ThPt4Ge12 in Im-3
functional: r²SCAN
Drude plasma energy ħΩ_p: 3.42 eV
rms Fermi velocity ⟨v_F²⟩^(1/2): 4.49 ×10⁵ m/s
λ × ρ0: 21.8 ×10⁻¹⁶ Ω m²